Crystal & Space group & Case & Functional & Remark & Result \\
\hline
ZnSnCl6 & P-3 & - & r²SCAN & - & cell volume per atom 24.6 Å^3/atom \\
Sr4Zr3O10 & I4/mmm & +2% uniaxial strain along [100] & HSE06 & - & calculated band gap 4.73 eV \\
K2ZrTiO6 (potassium zirconium titanium oxide) & Cm, #8 & +1.6% uniaxial strain along [100] & PET-OMAD-S (machine-learned potential) & - & E_strained − E_unstrained 1.008 meV/atom; uniaxial stress σ (positive in tension) 1.536 GPa \\
InSc3N4 (indium scandium nitride) & R3m, #160 & - & r²SCAN & - & hole eff. mass (directional harmonic avg.) 0.639 m₀ \\
Pt2AlSi (platinum aluminum silicide) & P2_1/m, #11 & - & r²SCAN & - & enthalpy of formation -0.89 eV/atom \\
TaAg intermetallic & P4/mmm, #123 & - & HSE06 & - & c13 124.2 GPa; c33 227.3 GPa; c44 97.59 GPa; ν (Hill average) 0.355; polycrystalline longitudinal sound velocity 4.116 km/s; transverse elastic wave velocity in the polycrystal 1.949 km/s \\
Ga4Sb3As7 & R3, #146 & on the lattice of Ga4Al3As7 & r²SCAN & - & average nearest-neighbor distance 2.447 Å; ⟨d_NN⟩ (Sb site, 4-fold coordination) 2.682 Å \\
WNi7 intermetallic & Fm-3m, #225 & - & HSE06 & doubtful & maximum atom-resolved spin moment 1.167 Bohr magnetons \\